{"compound": "Cu2GeS2Se", "space_group": "Imm2, orthorhombic", "method": "PET-MAD-S 1.6 (machine-learned potential)", "formation energy per atom [eV per atom]": -0.4}